Simulation summary

We ran HSE06 with spin-orbit coupling on PbSn$_3$Se$_4$ (lead tin selenide) [Pm$\bar{3}$m] and found that its abs(E$_{node}$ − E$_F$) for the nearest Weyl or Dirac node (HSE06) is 0.02 eV, its Δk$_W$ of the Weyl points nearest E$_F$ (HSE06) is 0.00 Å⁻¹, its minimum HSE06 gap on a sphere enclosing the nearest Weyl or Dirac point is 0.010 eV and its base-10 logarithm of the electron carrier concentration per cubic centimeter at 300 K, calculated with the HSE06 hybrid functional is 19.2.